Calculated properties

rhombohedral ZnAlAsS [No. 160] ((0001) in-plane biaxial strain of -1.2%) was studied in r2SCAN, where its calculated E_g (direct) equals 1.823 eV.

tetragonal VCoAs [No. 129] was studied in HSE06, where its density of states N(E) averaged over approximately E_F ± 0.4 eV equals 0.617 states/eV per atom and its Γ-point frequency of the computational cell's topmost phonon branch equals 325.6 cm-1.

monoclinic In₃Se₂S₂ [No. 12] ((001) in-plane biaxial strain of -3%) was studied in PET-OMat-S (machine-learned potential), where its volume per atom equals 23.9 A^3/atom.

B20 manganese monogermanide (under 15 GPa) was studied in r2SCAN (remark: without LO-TO splitting), where its ω_max(Γ) equals 345 cm-1.

Within LDA, BeMg3O4 [I-42m] is found to have a volume per atom of 10.2 A^3/atom.

Ga6AlN7 [R3m] was studied in r2SCAN, where its crystallographic density D_x equals 5.735 g/cc, its average nearest-neighbor distance ⟨d_NN⟩ equals 1.933 angstrom, its cell length a equals 3.168 angstrom, its length of lattice vector c equals 54.32 angstrom and its ⟨d⟩ from the N site to its 4 NNs equals 1.940 angstrom.

Na2MgZrSe4 [P2/m] was studied in MACE-MPA-0 (machine-learned potential), where its G_Hill equals 24.84 GPa, its aggregate Young's modulus Y (VRH) equals 62.08 GPa, its Poisson's ratio from the Hill-averaged bulk and shear moduli equals 0.249, its aggregate compressional wave velocity V_P equals 4.214 km/s, its v_t (polycrystal) equals 2.434 km/s and its θ_D^el equals 280.3 K.

tetragonal MnCoSe₂ [No. 115] was studied in HSE06 (remark: doubtful), where its calculated band gap equals 0.41 eV.

orthorhombic LaMoN₃ [No. 26] was studied in r2SCAN, where its calculated E_g (direct) equals 1.716 eV.

Na2SnF6 [P-31m] was studied in PBEsol, where its static dielectric constant ε_0 equals 5.2.

tetragonal TiPtAg [No. 107] was studied in HSE06, where its volume per atom equals 16.1 A^3/atom.

monoclinic CsRb₂Au₃Br₆ [No. 12] (in the CsK₂Au₃Br₆ lattice) was studied in r2SCAN, where its calculated band gap equals 3.64 eV.

TiAlC2 [P4/mmm] was studied in PBEsol, where its bulk modulus K equals 226 GPa.

Within PBEsol, orthorhombic Ta₃MoAu₂ [No. 38] is found to have a ΔE_f of -0.08 eV per atom.

Within r2SCAN, monoclinic Ca₂VAsO₇ [No. 8] (uniaxial ε_[100] = +1%, ε_⊥ = 0) is found to have a calculated band gap of 3.95 eV.

tetragonal Si₄C₃Ge [No. 121] (+0.5% [110] uniaxial strain) was studied in r2SCAN, where its softest optical mode frequency at q = 0 (negative if unstable) equals 225.8 cm-1.

Within HSE06, ScAlN2 [P4/mmm] (at 4.5 GPa) is found to have a volume per atom of 9.8 A^3/atom.

hexagonal ZrV₂B₆ [No. 191] (in the NbV₂B₆ lattice) was studied in PBEsol, where its density of states N(E) averaged over approximately E_F ± 0.2 eV equals 0.341 states/eV per atom.

tetragonal Pt₃ZnGa₂ [No. 123] was studied in r2SCAN, where its density of states N(E) averaged over approximately E_F ± 0.2 eV equals 0.283 states/eV per atom.

cubic NaLuRuH₆ [No. 216] was studied in r2SCAN+SOC, where its volume per atom equals 9.1 A^3/atom.

Within PET-OMAD-S (machine-learned potential), tetragonal CuAl₂Se₄ [No. 111] is found to have a bulk modulus K of 45 GPa.

cubic CaHe₂TiF₆ [No. 225] (in the CaHe₂ZrF₆ lattice) was studied in PBEsol (remark: without LO-TO splitting), where its ω_max(Γ) equals 577 cm-1.

Within MACE-MPA-0 (machine-learned potential), monoclinic Ga₃AlSb₃As [No. 6] is found to have a volume per atom of 28.3 A^3/atom.

Cd5S3Se2 [I-4m2] was studied in LDA, where its volume per atom equals 25.4 A^3/atom.

Within rVV10, alpha-nitrogen [No. 205] (under 3 GPa) is found to have a volume per atom of 15.2 A^3/atom.

orthorhombic Ga₂S₂Se [No. 44] was studied in PBEsol on HSE06 bands+SOC, where its spherically averaged electron mobility μ_n (300 K) equals 301.2 cm2/V·s and its hole mobility μ_h at 300 K (averaged over directions) equals 19.92 cm2/V·s.

orthorhombic W₃VC₄ [No. 38] was studied in r2SCAN, where its ΔE_f equals -0.22 eV per atom.

Ga3AlAs3Sb [R3m] was studied in HISS, where its calculated E_g (direct) equals 1.074 eV.

Within OFR2, tetragonal CaNb₂Ru₃ [No. 123] is found to have a density of states N(E) averaged over approximately E_F ± 0.2 eV of 0.446 states/eV per atom.

rhombohedral Sr₂PtPd₃ [No. 166] was studied in PBEsol, where its density of states N(E) averaged over approximately E_F ± 0.2 eV equals 0.557 states/eV per atom, its G_Hill equals 42.63 GPa, its aggregate Young's modulus Y (VRH) equals 112.8 GPa, its C11 equals 162.0 GPa, its C12 equals 78.67 GPa and its C13 equals 72.29 GPa.

Within mBEEF, tetragonal SnNb₂GaSb₂ [No. 115] is found to have a volume per atom of 19.8 A^3/atom.

monoclinic Sr₃Al₂As₄ [No. 15] (+1.5% biaxial strain in (100), no Poisson relaxation) was studied in r2SCAN+D3(BJ), where its mean high-frequency relative permittivity equals 7.964 and its mean long-wavelength refractive index equals 2.822.